formula	symmetry	case	functional	remark	result
hexagonal La$_2$O$_3$	-	F hopping between interstitial positions, path: the lowest for long-range travel within one plane, charge -1	r2SCAN meta-GGA	not checked against measurements	migration barrier 1.25 eV; migration volume (positive if pressure raises the barrier) 21.6 Å³; slope of the migration barrier with tensile biaxial strain in the (001) plane 96 meV/%; slope of the migration barrier with tensile strain under uniaxial stress along [100] (minimum over orientations) 0 meV/%; slope of the migration barrier with tensile strain under uniaxial stress along [100] (maximum over orientations) 54 meV/%
tetragonal Si1 Zr2	I4/mcm, no. 140	native Si interstitial	RPBE	the same calculation in r2SCAN missed its lab check on diffusion in compounds	migration barrier (along c) 0.40 eV; activation energy of diffusion, formation plus migration (along c, stoichiometric crystal at 300 °C) 4.13 eV
the W vacancy on bcc W(211)	-	ideal cut	RPBE	the same calculation in r2SCAN missed its lab check on pure metals' adatoms	migration barrier (along [-111]) 1.31 eV; activation energy of diffusion, formation plus migration (along [-111]) 2.44 eV; migration barrier (across [-111]) 2.13 eV; activation energy of diffusion, formation plus migration (across [-111]) 3.26 eV
4H-SiC	-	diffusion of the P$_\text{Si}$-Vac$_\text{Si}$ complex, path: the lowest for long-range travel within one plane, charge +1	GGA-PBEsol	a change of spin could lower the barrier; not checked against measurements	migration barrier 6.23 eV
monoclinic HfO$_2$	-	diffusion of the N$_\text{O}$-Vac$_\text{O}$ complex, path: the lowest for long-range travel along one line, charge -1	HSE06 hybrid DFT	not checked against measurements	migration barrier 3.44 eV
monoclinic Al1 Cu1	C2/m, no. 12	Al vacancy defect, beta = 125°	RPBE	the same calculation in r2SCAN missed its lab check on diffusion in compounds; its lowest form is Cu vacancy plus Cu on Al's site; the path runs obliquely to this direction	migration barrier (along c) 0.95 eV; activation energy of diffusion, formation plus migration (along c, stoichiometric crystal at 300 °C) 1.63 eV; migration barrier counted from the lowest metastable state on its path (along c) 0.82 eV
TaSi2	P6222	Au migration by the interstitial mechanism	RPBE on r2SCAN geometries	not checked against measurements	migration barrier (along [100]) 1.06 eV; migration barrier (in all three dimensions) 1.07 eV; solution energy at the highest saddle (against bulk Au) 5.61 eV
vacant Al site on the Al/Rh-terminated (211) facet of RhAl (structure type CsCl)	-	bulk-terminated surface	RPBE	the same calculation in r2SCAN missed its lab check on pure metals' adatoms; this ideal face wouldn't be stable in equilibrium	migration barrier (along [01-1]) 1.57 eV; activation energy of diffusion, formation plus migration (along [01-1], stoichiometric crystal at 300 °C) 2.59 eV; migration barrier (across [01-1]) 2.68 eV; activation energy of diffusion, formation plus migration (across [01-1], stoichiometric crystal at 300 °C) 3.71 eV
single aluminum atom adsorbed on the Al-terminated (103) facet of Al$_3$Ti in the D022 phase	-	most stable termination, unreconstructed	RPBE	the same calculation in r2SCAN missed its lab check on pure metals' adatoms; uses lower magnetic states in which it wasn't relaxed; this ideal face wouldn't be stable in equilibrium	migration barrier (along [010]) 0.80 eV; migration barrier (across [010]) 0.92 eV
tetragonal Si2 W1	I4/mmm, no. 139	vacancy-mediated Ni diffusion, on the Si sublattice, in a pair with one Si vacancy	r2SCAN meta-GGA	not checked against measurements; a lower, disordered structure isn't counted; activation energies built on it missed their lab check	migration barrier (within the (001) plane) 0.44 eV; upper bound on the migration barrier (in all three dimensions) 2.26 eV; top of the highest hop in which the guest moves (above the lowest guest-vacancy pair) 0.44 eV
diffusion of the Al vacancy along the coincidence interface of Al3Sc(111) with O-terminated α-quartz SiO2(0001)	-	3:4 heterointerface supercell, azimuthal angle 30°, misfit strain of 1.7% and 1.7% accommodated in SiO$_2$	r2SCAN meta-GGA	this method missed its lab check; an idealized interface; a lower structure may exist	migration barrier (along [10-1]) 1.80 eV; migration barrier (along [-12-1]) 1.80 eV; migration barrier in the easiest direction minus the bulk's 0.74 eV; migration barrier in the easiest direction minus the bulk's, plus the segregation energy -1.02 eV
zinc blende Si$_{0.5}$Ge$_{0.5}$	F-43m, no. 216	C hopping between interstitial positions, an ordered alloy, path: the lowest for long-range travel, charge 0	GGA-PBEsol	not checked against measurements	migration barrier 0.75 eV; migration volume (positive if pressure raises the barrier) -2.9 Å³; slope of the migration barrier with tensile biaxial strain in the (001) plane (minimum over orientations) -80 meV/%; slope of the migration barrier with tensile biaxial strain in the (001) plane (maximum over orientations) 113 meV/%; slope of the migration barrier with tensile strain under uniaxial stress along [110] (minimum over orientations) -53 meV/%; slope of the migration barrier with tensile strain under uniaxial stress along [110] (maximum over orientations) 98 meV/%
anatase TiO2	I41/amd	Al migration by the interstitial mechanism, path: the lowest for long-range travel, charge +3	r2SCAN meta-GGA	not checked against measurements	migration barrier 1.10 eV; migration volume (positive if pressure raises the barrier) -0.7 Å³; slope of the migration barrier with tensile biaxial strain in the (001) plane -28 meV/%; slope of the migration barrier with tensile strain under uniaxial stress along [100] (minimum over orientations) -63 meV/%; slope of the migration barrier with tensile strain under uniaxial stress along [100] (maximum over orientations) 41 meV/%
beta-Ga$_2$O$_3$	C2/m, no. 12	Cl hopping between interstitial positions, path: the lowest for long-range travel along one line, charge +1	r2SCAN meta-GGA	not checked against measurements	migration barrier 0.28 eV
diffusion of the Ni vacancy along the (111) twin boundary in MnP-type NiSi	-	-	GGA-PBEsol	not checked against measurements	migration barrier (along [1-10]) 1.81 eV; migration barrier (in the plane, perpendicular to [1-10]) 1.81 eV; migration barrier in the easiest direction minus the bulk's -0.21 eV; migration barrier in the easiest direction minus the bulk's, plus the segregation energy -0.57 eV
orthorhombic Ni2 Si1	Pnma, no. 62	Ni–Si vacancy pair	r2SCAN meta-GGA	this method missed its lab check on diffusion in compounds; a lower path may exist	migration barrier (along a) 1.06 eV; activation energy of diffusion, formation plus migration (along a, stoichiometric crystal at 300 °C) 2.83 eV; migration barrier counted from the lowest metastable state on its path (along a) 0.97 eV; migration barrier (along b) 1.05 eV; activation energy of diffusion, formation plus migration (along b, stoichiometric crystal at 300 °C) 2.82 eV; migration barrier counted from the lowest metastable state on its path (along b) 0.93 eV
the Si vacancy on Si-terminated C49 HfSi2(021)	-	top atoms shifted to the lowest form found in the cut's own cell	RPBE	the same calculation in r2SCAN missed its lab check on pure metals' adatoms; uses lower magnetic states in which it wasn't relaxed	migration barrier (along [100]) 0.40 eV; activation energy of diffusion, formation plus migration (along [100], stoichiometric crystal at 300 °C) 1.40 eV
Y vacancy on Al-terminated D019 Al3Y(10-11)	-	most stable termination, unreconstructed	GGA-PBEsol	the same calculation in r2SCAN missed its lab check on pure metals' adatoms; its lowest form is Al vacancy plus Al on Y's site; a lower path may exist; this ideal face wouldn't be stable in equilibrium	migration barrier (across [010]) 3.88 eV; activation energy of diffusion, formation plus migration (across [010], stoichiometric crystal at 300 °C) 4.42 eV; migration barrier counted from the lowest metastable state on its path (across [010]) 3.45 eV
cubic Co1 Si2	Fm-3m, no. 225	Ni hopping between interstitial positions	r2SCAN meta-GGA	not checked against measurements	migration barrier (in all three dimensions) 3.00 eV; solution energy at the highest saddle (against bulk Ni) 2.14 eV
cubic Al3 Sc1	Pm-3m, no. 221	vacancy-mediated Co diffusion, on the Al sublattice, in a pair with one Al vacancy	PBEsol on r2SCAN geometries	not checked against measurements; activation energies built on it missed their lab check	migration barrier (in all three dimensions) 1.48 eV; top of the highest hop in which the guest moves (above the lowest guest-vacancy pair) 1.48 eV
cubic Hf1 N1	Fm-3m, no. 225	vacancy-mediated Mo diffusion, on the Hf sublattice, in a pair with one Hf vacancy	r2SCAN meta-GGA	not checked against measurements; activation energies built on it missed their lab check	migration barrier (in all three dimensions) 4.06 eV; top of the highest hop in which the guest moves (above the lowest guest-vacancy pair) 4.06 eV
Si vacancy on Si-terminated W5Si3-type W5Si3(101)	-	lowest-energy displacement pattern found for the top atoms in the termination's own unit cell	RPBE	the same calculation in r2SCAN missed its lab check on pure metals' adatoms; a lower form of the defect may exist; uses lower magnetic states in which it wasn't relaxed	migration barrier (along [-1-11]) 1.75 eV; activation energy of diffusion, formation plus migration (along [-1-11], stoichiometric crystal at 300 °C) 2.25 eV
cubic Al1 Ni1	Pm-3m, no. 221	vacancy-mediated Mo diffusion, on the Al sublattice, in a pair with one Al vacancy	optB86b-vdW on r2SCAN geometries	not checked against measurements; activation energies built on it missed their lab check	migration barrier (in all three dimensions) 2.15 eV; top of the highest hop in which the guest moves (above the lowest guest-vacancy pair) 2.15 eV
rock salt TiN	Fm-3m, no. 225	diffusion of the Zn$_\text{Ti}$-Vac$_\text{Ti}$ complex, path: the lowest for long-range travel	GGA-PBEsol	not checked against measurements	migration barrier 3.64 eV
the Ir adatom on fcc Ir(111)	-	ideal cut	GGA-PBEsol	the same calculation in r2SCAN missed its lab check	migration barrier 0.40 eV; activation energy of diffusion, formation plus migration 2.45 eV
tetragonal Al1 N2 Ti1	I4$_1$/amd, no. 141	vacancy-mediated Si diffusion, ordered compound, not a random alloy, X_N–V_N pair (X = migrating atom)	optB86b-vdW on r2SCAN geometries	not checked against measurements; activation energies built on it missed their lab check	migration barrier (in all three dimensions) 3.25 eV; top of the highest hop in which the guest moves (above the lowest guest-vacancy pair) 1.18 eV
cubic Al1 Ru1	Pm-3m, no. 221	vacancy-mediated Co diffusion, on the Ru sublattice, in a pair with one Ru vacancy	PBEsol on r2SCAN geometries	not checked against measurements; an upper bound; activation energies built on it missed their lab check	migration barrier (in all three dimensions) 2.35 eV; top of the highest hop in which the guest moves (above the lowest guest-vacancy pair) 2.35 eV
Ta2N	P-31m	Cu migration by the interstitial mechanism	PBEsol on r2SCAN geometries	not checked against measurements	migration barrier (within the (001) plane) 1.81 eV; migration barrier (in all three dimensions) 3.20 eV; solution energy at the highest saddle (against bulk Cu) 6.17 eV
orthorhombic Hf1 Si1	Pnma, no. 62	Hf–vacancy pair on the Si sublattice	r2SCAN meta-GGA	this method missed its lab check on diffusion in compounds; uses lower magnetic states in which it wasn't relaxed	migration barrier (along a) 3.58 eV; activation energy of diffusion, formation plus migration (along a, stoichiometric crystal at 300 °C) 9.68 eV; migration barrier (along b) 1.97 eV; activation energy of diffusion, formation plus migration (along b, stoichiometric crystal at 300 °C) 8.08 eV; migration barrier (along c) 3.58 eV; activation energy of diffusion, formation plus migration (along c, stoichiometric crystal at 300 °C) 9.68 eV
orthorhombic Si2 Ti1	Fddd, no. 70	vacancy-mediated Rh diffusion, substitutional on the Ti site, paired with V_Ti, lattice parameters a < b < c	PBEsol on r2SCAN geometries	not checked against measurements; an upper bound; activation energies built on it missed their lab check	migration barrier (along [1-10]) 4.13 eV; upper bound on the migration barrier (within the (001) plane) 4.57 eV; upper bound on the migration barrier (in all three dimensions) 4.57 eV; top of the highest hop in which the guest moves (above the lowest guest-vacancy pair) 4.00 eV
the Si vacancy on Si-terminated CsCl-type RuSi(111)	-	ideal cut, lowest-energy termination	RPBE	the same calculation in r2SCAN missed its lab check on pure metals' adatoms; this ideal face wouldn't be stable in equilibrium	migration barrier 0.58 eV; activation energy of diffusion, formation plus migration (stoichiometric crystal at 300 °C) 2.00 eV
HfSiO4	I41/amd	Al migration by the interstitial mechanism, path: the lowest for long-range travel along one line, charge +3	GGA-PBEsol	not checked against measurements	migration barrier 0.53 eV; migration volume (positive if pressure raises the barrier) 2.3 Å³; slope of the migration barrier with tensile biaxial strain in the (001) plane -81 meV/%; slope of the migration barrier with tensile strain under uniaxial stress along [100] -38 meV/%